{"compound": "ordered Ba0.75Ca0.25Si2", "space_group": "No. 155", "method": "LDA", "remark": "doubtful: it includes the strain energy of another functional's geometry", "formation energy referenced to the P4332 phases of BaSi2 and CaSi2 [meV/atom]": 3.629}
{"compound": "ordered Ba0.25Ca0.75Si2", "space_group": "No. 155", "method": "SCAN", "remark": "doubtful: it includes the strain energy of another functional's geometry", "formation energy referenced to the P4332 phases of BaSi2 and CaSi2 [meV/atom]": 11.81}